| Crystal | Symmetry | Functional | Electronic DOS in a window of about ±0.4 eV centered on the Fermi energy [states/eV per atom] |
|---|---|---|---|
| ThCr2Si2-type KNi2Se2 | I4/mmm | LDA | 1.150 |